Simulation summary

DFT (r2SCAN) gives ZrAu6In [Pmm2] an interband ε2 (0.5 eV) of 77, an interband ε2 (0.75 eV) of 61, an interband ε2 (1 eV) of 44, an interband ε2 (1.25 eV) of 31, an interband ε2 (1.5 eV) of 26 and an interband ε2 (2 eV) of 20. r2SCAN+rVV10 gives La$_{2}$Sn$_{3}$Bi$_{3}$ [Pmmm, No. 47] an interband ε2 (0.5 eV) of 104, an interband ε2 (0.75 eV) of 66, an interband ε2 (1 eV) of 40, an interband ε2 (1.25 eV) of 25, an interband ε2 (1.5 eV) of 19 and an interband ε2 (2 eV) of 21.